Simulation summary

formula, symmetry, functional, real relative permittivity (n² − k²) at 633 nm, imaginary permittivity ε″ at 633 nm
tetragonal SrMnC, "P4/nmm, #129", r2SCAN+rVV10, -2.1, 10